DFT results

PBEsol ΔSCF on r²SCAN+rVV10 geometries gives a surface W atom (bonded to H and 10 W; level with the adsorbate-free surface's top heavy atom; one of 2 alike) beside reacted HI (split into I (on W) and H (on W)) on clean W(110) (adsorbate coverage of 0.88 per nm²) (remark: its lab check passed, but had no case like this; other products may be lower) a BE(W 4f7/2) relative to the Fermi edge with single-line experimental calibration of 31.21 eV and a W 4f7/2 binding energy shift relative to the substrate peak of -0.18 eV.